DFT results

| Formula | System | Method | Remark | Result |
|---|---|---|---|---|
| aqueous Al(OH)₂(H₂O)-AsH₂ + H₃PO₄ reaction (Al–As cleavage, AlAs cluster model) | microsolvated by 3 extra waters, 1 mol/L etchant, metal binds the entering ligand first | LC-ωPBE-D3(BJ)/SMD//B3LYP-D4 | this method missed its lab check; includes the metal's uptake of water; the metal may hold too few waters | ΔG(separated reactants → reactant complex) at 25 °C -20.4 kJ mol⁻¹; Gibbs free energy of the first transition state (Al-O bond formation) relative to the separated reactants at 25 °C 7.9 kJ mol⁻¹; Gibbs free energy of the first intermediate (bond intact, new non-water ligand on the metal) relative to the separated reactants at 25 °C 2.1 kJ mol⁻¹; G_rel of the 2nd TS (2 H transfers, T = 25 °C, zero at isolated reactants) 2.8 kJ mol⁻¹; G(INT2) − G(separated reactants) at 25 °C (bond intact, new non-aqua ligand on the metal) -52.9 kJ mol⁻¹; Gibbs free energy change at 25 °C from the isolated reactants to the third transition state (transfer of hydrogen) -8.4 kJ mol⁻¹ |
| F⁻-induced Zr–O bond scission in the ZrO₂ model cluster Zr(OH)₃-OZr(OH)₃ in water | microsolvated by 4 extra waters, 1 mol/L etchant, metal binds the entering ligand first | LC-ωPBE-D3(BJ)/SMD//B3LYP-D4 | this method missed its lab check; includes the metal's uptake of water; the metal may hold too few waters; forms with a further bridge, which can be much lower, were left out | ΔG(separated reactants → reactant complex) at 25 °C -70.1 kJ mol⁻¹; Gibbs free energy of the first transition state (Zr-F bond formation) relative to the separated reactants at 25 °C -40.8 kJ mol⁻¹; Gibbs energy with respect to the infinitely separated reactants of the intermediate with the bond intact and a new group other than water coordinated to the metal at 25 °C -112.5 kJ mol⁻¹; ΔG‡(TS2) with respect to the separated reactants for Zr–O bond scission at 25 °C -59.3 kJ mol⁻¹; Gibbs energy ΔG of the post-reactive complex relative to the reactants at infinite separation (25 °C) -89.8 kJ mol⁻¹ |
| silicon–silicon bond cleavage of Si(OH)₃–Si(OH)₃ by water in aqueous solution, modelling silicon | microsolvated by 3 additional waters, in pure water, associative channel | ωB97M-V/C-PCM//B3LYP-D4 | this method missed its lab check | ΔG(separated reactants → reactant complex) at 25 °C 9.0 kJ mol⁻¹; free energy of intermediate 1 (adduct) at 25 °C with respect to the separated reactants 92.1 kJ mol⁻¹; Gibbs energy change from the separated reactants to transition state 2 (Si–Si bond scission) at 25 °C 115.9 kJ mol⁻¹; Gibbs free energy of the second intermediate (bond cleaved, new group on the central atom) relative to the separated reactants at 25 °C 61.3 kJ mol⁻¹; Gibbs energy ΔG of transition state 3 (involving 3 hydrogen transfers) at 25 °C referenced to the reactants at infinite separation 93.9 kJ mol⁻¹; Gibbs energy ΔG of the post-reactive complex relative to the reactants at infinite separation (25 °C) -130.6 kJ mol⁻¹ |
| the aqueous cleavage of the Ta-O bond of TaO(OH)2-OTaO(OH)2 (a cluster model of Ta2O5) by HF2⁻ | 6 further explicit waters, etchant at 1 mol/L, a path on which the metal first binds the new group | LC-ωPBE-D3(BJ)/SMD//B3LYP-D4 | this method missed its lab check; includes the metal's uptake of water; the metal may hold too few waters; forms with a further bridge, which can be much lower, were left out | ΔG(separated reactants → reactant complex) at 25 °C -121.1 kJ mol⁻¹; Gibbs free energy of the first transition state (Ta-F bond formation) relative to the separated reactants at 25 °C -75.7 kJ mol⁻¹; Gibbs free energy of the first intermediate (bond intact, new non-water ligand on the metal) relative to the separated reactants at 25 °C -137.7 kJ mol⁻¹; Gibbs free energy of TS2 (Ta–F bond formation and 2 H transfers) relative to the separated reactants at 25 °C -98.5 kJ mol⁻¹; G(INT2) − G(separated reactants) at 25 °C (bond intact, new non-aqua ligand on the metal) -173.4 kJ mol⁻¹; Gibbs free energy change at 25 °C from the isolated reactants to the third transition state (transfer of hydrogen) -133.1 kJ mol⁻¹ |
| aqueous cleavage of the Ga-O bond of Ga(OH)2(H2O)-OZn(OH)(H2O)2 (a cluster model of an oxide of In, Ga, Zn or Sn, such as IGZO or ITO) by oxalic acid | microsolvated by 3 extra waters, 1 mol/L etchant, metal binds the entering ligand first | ωB97M-V/C-PCM//B3LYP-D4 | this method missed its lab check; includes the metal's uptake of water; the metal may hold too few waters; forms with a further bridge, which can be much lower, were left out | ΔG(separated reactants → reactant complex) at 25 °C -70.5 kJ mol⁻¹; Gibbs free energy of the first transition state (Ga-O bond formation) relative to the separated reactants at 25 °C -10.4 kJ mol⁻¹; G(INT2) − G(separated reactants) at 25 °C (bond intact, new non-aqua ligand on the metal) -96.9 kJ mol⁻¹; ΔG‡ for Ga-O cleavage with H transfer via TS3 measured from the separated reactants at 25 °C -38.1 kJ mol⁻¹; Gibbs energy ΔG of the post-reactive complex relative to the reactants at infinite separation (25 °C) -67.1 kJ mol⁻¹ |
| Ge–Si bond cleavage in GeH(SiH₃)₂-SiH₃ (SiGe cluster model) by OH⁻ and N(CH₃)₄⁺ in aqueous solution | direct mechanism with no adduct intermediate, 3 additional explicit waters, preformed etchant complex at 1 mol/L | ωB97M-V/C-PCM//B3LYP-D4 | this method missed its lab check | ΔG(separated reactants → reactant complex) at 25 °C 39.1 kJ mol⁻¹; Gibbs free energy of the first transition state (Ge–O formation, Ge–Si cleavage and H transfer) relative to the separated reactants at 25 °C 113.9 kJ mol⁻¹; ΔG of the intermediate vs. separated reactants (bond broken, new group bound to the center, 25 °C) 103.2 kJ mol⁻¹; Gibbs energy ΔG of transition state 2 (transfer of hydrogen) relative to the infinitely separated reactants at 25 °C 115.2 kJ mol⁻¹; Gibbs energy ΔG of the post-reactive complex relative to the reactants at infinite separation (25 °C) 33.6 kJ mol⁻¹ |
| Si–H bond of the SiGe model cluster SiH(GeH₃)₂–H oxidized by aqueous CH3C(O)OOH in the presence of HF | 3 extra explicit H2O, preassociated etchant at 1 mol/L, concerted oxidation | ωB97M-V/SMD//B3LYP-D4 | this method missed its lab check | ΔG(separated reactants → reactant complex) at 25 °C 28.5 kJ mol⁻¹; relative Gibbs free energy of the TS (separated reactants = 0, 25 °C, forms Si-O and H-O, breaks Si-H and O-O, transfers 4 H) 142.2 kJ mol⁻¹; Gibbs energy ΔG of the post-reactive complex relative to the reactants at infinite separation (25 °C) -391.8 kJ mol⁻¹ |
| the aqueous cleavage of the Si-O bond of Si(NH2)2(OH)-OSiH3 (a cluster model of silicon oxynitride) by HF2⁻ with NH4⁺ | 3 further explicit waters, etchant at 1 mol/L, its parts already together, associative path | PBE0-D3(BJ)/SMD//B3LYP-D4 | this method missed its lab check | ΔG(separated reactants → reactant complex) at 25 °C 1.4 kJ mol⁻¹; Gibbs free energy of the first transition state (Si-F bond formation) relative to the separated reactants at 25 °C 30.8 kJ mol⁻¹; free energy of intermediate 1 (adduct) at 25 °C with respect to the separated reactants -28.7 kJ mol⁻¹; Gibbs energy ΔG of transition state 2 (transfer of hydrogen) relative to the infinitely separated reactants at 25 °C 2.1 kJ mol⁻¹; second-intermediate free energy referenced to the free reactants (adduct, 25 °C) -30.3 kJ mol⁻¹; ΔG‡ for Si-F bond formation via TS3 measured from the separated reactants at 25 °C -5.0 kJ mol⁻¹ |
| reaction of OH⁻ with Ge(OGeH₃)(GeH₃)₂-GeH₃ in water breaking the Ge-Ge bond (cluster model of Ge under native GeOx) | explicit solvation by 3 extra waters, 1 molar etchant, direct channel, not via an adduct | r²SCAN-D4/SMD//B3LYP-D4 | this method missed its lab check | ΔG(separated reactants → reactant complex) at 25 °C 28.9 kJ mol⁻¹; Gibbs energy ΔG of transition state 2 (transfer of hydrogen) relative to the infinitely separated reactants at 25 °C 68.2 kJ mol⁻¹; Gibbs energy ΔG of the post-reactive complex relative to the reactants at infinite separation (25 °C) 15.7 kJ mol⁻¹ |
| aqueous oxidation of the Si-Si bond of Si(OH)3-SiH2PH2 (a cluster model of phosphorus-doped silicon) by peracetic acid | with 3 extra water molecules treated explicitly, 1 mol L⁻¹ etchant, oxidation via a multistep mechanism | r²SCAN-D4/SMD//B3LYP-D4 | this method missed its lab check | ΔG(separated reactants → reactant complex) at 25 °C 11.9 kJ mol⁻¹; activation free energy ΔG‡ from the isolated reactants to TS1 at 25 °C (H transfer with formation of the Si-O bond) 67.8 kJ mol⁻¹; free energy of intermediate 1 (adduct) at 25 °C with respect to the separated reactants 43.7 kJ mol⁻¹; second-intermediate free energy referenced to the free reactants (adduct, 25 °C) 37.1 kJ mol⁻¹; Gibbs energy of the third transition state relative to the separated reactants (Si-O forming, Si-Si breaking, O-O breaking and H transfer, 25 °C) 31.3 kJ mol⁻¹; Gibbs energy ΔG of the post-reactive complex relative to the reactants at infinite separation (25 °C) -525.2 kJ mol⁻¹ |
| Si–O bond cleavage in SiF₃-OSiH₃ (a cluster model of SiO₂) by OH⁻ in aqueous solution | plus 2 explicit H2O, etchant conc. 1 M, proceeding associatively | PBE0-D3(BJ)/SMD//B3LYP-D4 | this method missed its lab check | ΔG(separated reactants → reactant complex) at 25 °C 33.4 kJ mol⁻¹; free energy of intermediate 1 (adduct) at 25 °C with respect to the separated reactants -80.6 kJ mol⁻¹; free energy of the second transition state (formation of the Si–O bond) relative to the isolated reactants at 25 °C -45.8 kJ mol⁻¹; second-intermediate free energy referenced to the free reactants (adduct, 25 °C) -45.0 kJ mol⁻¹; ΔG‡(TS3) relative to separated reactants (Si–O scission + 2 H transfers, 25 °C) -11.5 kJ mol⁻¹; Gibbs energy ΔG of the post-reactive complex relative to the reactants at infinite separation (25 °C) -79.4 kJ mol⁻¹ |
| Si–Si bond cleavage in the silicon cluster model SiH₃-SiH₃ by OH⁻ in aqueous solution | no added explicit waters, c(etchant) = 1 mol dm⁻³, via an associative pathway | r²SCAN-D4/SMD//B3LYP-D4 | this method missed its lab check; with so few waters the separated reactants lie too high, so the etchant seems too reactive | ΔG(separated reactants → reactant complex) at 25 °C 13.2 kJ mol⁻¹; free energy of intermediate 1 (adduct) at 25 °C with respect to the separated reactants -21.8 kJ mol⁻¹; Gibbs free energy of the second intermediate (bond cleaved, new group on the central atom) relative to the separated reactants at 25 °C -36.9 kJ mol⁻¹; Gibbs free energy change at 25 °C from the isolated reactants to the third transition state (transfer of hydrogen) -38.4 kJ mol⁻¹; Gibbs energy ΔG of the post-reactive complex relative to the reactants at infinite separation (25 °C) -98.8 kJ mol⁻¹ |